HfAu2Zn (No. 225)
functional: SCAN
formation energy per atom: -0.58 eV per atom